Computed values

With r2SCAN+rVV10, we obtain for a loss peak (mostly the Si-H stretch of SiH bonded to Ge and two Si) in the infrared difference spectrum (after less before, reacting groups only, field normal to the surface, 20 cm-1 line width) of the step Si2H6(g) → Si2H5* + H* (at two bonded surface atoms (bare Si and bare Ge)) on otherwise hydrogen-terminated Si(110) surface (slab model with a cell area of 1.3 nm²) (remark: the product may have lower forms) a harmonic vibrational frequency of 2129 cm⁻¹.
With rev-vdW-DF2, we obtain for the band of the skeletal bend at CH bonded to two C and Ir (mixed with the C-C stretch of CH3 bonded to C; the lower in wavenumber of 2 such; one mode per cell) at the reacting site after the step Pt(MeCp)Me3 → Pt(MeCp)Me2* + Me* on bare Ir(111) (1.0 nm² cell) (remark: such values missed their lab check in r2SCAN+rVV10; other bonds also changed, which the equation doesn't show; the product may have lower forms) a harmonic vibrational frequency of 606 cm⁻¹.
Calculations on the band of the Hf-O stretch of O bonded to C and Hf (mixed with the motion of the slab's own bonds; skeletal bend at Al bonded to six O; 2 modes per cell) at the reacting site after the step O-H* + Hf(OMe)4 → O-Hf(OMe)3* + MeOH on hydroxylated α-Al2O3(0001) slab bearing 15.3 bridging OH per square nanometer of surface (slab model with a cell area of 1.4 nm²) with DFT (PBEsol) (remark: such values missed their lab check in r2SCAN+rVV10; the product may have lower forms; less sure, as it couples to atoms that were held) yield an intensity-weighted ⟨ν̃_harm⟩ of 424 cm⁻¹.
With rev-vdW-DF2, we obtain for the band of the rock of NH2 bonded to Al (6 modes per cell) at the reacting site before the step N-H* + HfCl4 → N-HfCl3* + HCl on AlN(10-10), with one NH2 on each top Al and one H on each top N (0.9 nm² cell) an intensity-weighted ⟨ν̃_harm⟩ of 728 cm⁻¹.
Calculations on the band of the Ga-O stretch of OH bonded to Ga and In (one mode per cell) at the reacting site after the step O-SiH2(NHtBu)* + H2O → O-SiH2(OH)* + tBuNH2 (earlier: SiH2(NHtBu)2 binds at O-H and loses NHtBu as tBuNH2) on a-InGaZnO4 terminated by OH at an areal density of 6.9 nm⁻² (slab model with a cell area of 1.2 nm²) with DFT (PBEsol) (remark: such values missed their lab check in r2SCAN+rVV10; one small patch, and a learned potential made the glass; the product may have lower forms) yield a harmonic vibrational frequency of 531 cm⁻¹.
Calculations on a loss peak (mostly the antisymmetric Si-N stretch of N bonded to Hf and two Si) in the infrared difference spectrum (after less before, reacting groups only, field normal to the surface, 20 cm-1 line width) of the step N-H* + N-HfCl3* → (N)2HfCl2* + HCl (earlier: HfCl4 binds at N-H and loses Cl as HCl) on β-Si3N4(0001) with 6.0 NH2 and 6.0 NH per nm² (1.5 nm² cell) with r2SCAN+rVV10 (remark: such values missed their lab check in r2SCAN+rVV10; the product may have lower forms) yield a harmonic vibrational frequency of 1044 cm⁻¹.
Calculations on the H–Al complex (H_i–Al_La) in hexagonal La2O3 [No. 164] (charge +1, C1 but nearly Cs symmetry, local vibrational mode: the highest of 7, mainly a stretch of O-H) with HSE06 at r2SCAN's lattice yield a harmonic frequency of 3651 cm⁻¹.
Calculations on the band of the rock of CH3 bonded to N (the 2nd highest in wavenumber of 3 such; one mode per cell) at the reacting site after the step SiMe3* → SiMe2* + Me* (earlier: SiMe3(NMe2) dissociates at its bond to NMe2) on bare Al(111) (1.1 nm² cell) with DFT (PBEsol) (remark: such values missed their lab check in r2SCAN+rVV10; the product may have lower forms) yield a harmonic vibrational frequency of 1113 cm⁻¹.
Calculations on the band of the C-H stretch of CH3 bonded to three Ru (the lower in wavenumber of 2 such; one mode per cell) at the reacting site after the step AlMe3 → AlMe2* + Me* on Ru(0001)-(2×2)-O (hcp hollow, 1/4 ML) (slab model with a cell area of 1.0 nm²) with DFT (PBEsol) (remark: such values missed their lab check in r2SCAN+rVV10; the product may have lower forms) yield a harmonic vibrational frequency of 2385 cm⁻¹.
Calculations on the band of the symmetric C-H stretch of CH3 bonded to Si (one mode per cell) at the reacting site after the step SiHMe3 → SiMe3* + H* on bare Mo(110) (1.1 nm² cell) with r2SCAN+rVV10 (remark: such values missed their lab check in r2SCAN+rVV10; the product may have lower forms) yield a harmonic vibrational frequency of 2993 cm⁻¹, an anharmonic vibrational frequency in the Morse approximation of 2865 cm⁻¹ and a harmonic frequency with H replaced by D of 2150 cm⁻¹.
With hybrid DFT (HSE06), we obtain for N on the S site in 2H-WS2 [No. 194] (2H polytype, at the measured lattice, charge 0, C3v symmetry, local vibrational mode: the highest of 3) a harmonic frequency of 626 cm⁻¹.
Calculations on the band of the bend of OH bonded to two Hf (the highest in wavenumber of 7 such; one mode per cell) at the reacting site after the step O-HfCl3* + H2O → O-HfCl2(OH)* + HCl (earlier: HfCl4 binds at O-H and loses Cl as HCl) on a-HfO2 terminated by OH at an areal density of 6.7 nm⁻² (slab model with a cell area of 1.2 nm²) with DFT (PBEsol) (remark: such values missed their lab check in r2SCAN+rVV10; one small patch, and a learned potential made the glass; the product may have lower forms) yield a harmonic vibrational frequency of 1281 cm⁻¹.
Calculations on the band of the O-H stretch of weakly hydrogen-bonded OH bonded to Si (the lower in wavenumber of 2 such; one mode per cell) at the reacting site before the step O-HfBr3* + H → O-HfBr2* + HBr (earlier: HfBr4 binds at O-H and loses Br as HBr) on (101)-oriented alpha-cristobalite SiO2 with 4.9 Q3 Si-OH surface sites per nm² (slab model with a cell area of 1.6 nm²) with DFT (PBEsol) (remark: such values missed their lab check in r2SCAN+rVV10) yield a harmonic vibrational frequency of 3428 cm⁻¹.
Calculations on the P–N complex (P_In–N_P) in In1 P1 (charge 0, C3v symmetry, local vibrational mode: the 2nd highest of 7 found about its light atoms, 2-fold degenerate) with PBEsol at r2SCAN's lattice (remark: further local modes may be missing) yield a harmonic wavenumber for a supercell of 64 lattice sites with single-k-point sampling of 363 cm⁻¹.
With RPBE at r2SCAN's lattice, we obtain for the H–vacancy complex (H_i–V_As) in zinc-blende BAs (charge +1, C3v symmetry, local vibrational mode: the 3rd highest of 3 found about its light atoms, mostly of atoms other than the defect's H, in a phonon gap) (remark: its lab check passed, but had no case like this) a harmonic wavenumber for a supercell of 64 lattice sites with single-k-point sampling of 489 cm⁻¹.
Calculations on the H–Mg complex (H_i–Mg_Ti) in rutile TiO2 (charge -1, C1 symmetry, local vibrational mode: the 2nd highest of 2, a bend or wag of H across its bond to O) with DFT (r2SCAN) (remark: the perfect host has unstable modes in r2SCAN) yield a harmonic frequency of 1053 cm⁻¹ and a harmonic frequency ω with an O atom 0.97 Å away from the defect's H labeled as ¹⁸O instead of ¹⁶O of 1051 cm⁻¹.